First-principles data

GW (G0W0 from r2SCAN) predicts that Aurivillius-phase SrBi2Ta2O9 in Cmc2_1 has a calculated VBM–CBM gap of 4.18 eV. Experimentally, it has a band gap of 3.94 eV (photoconductivity).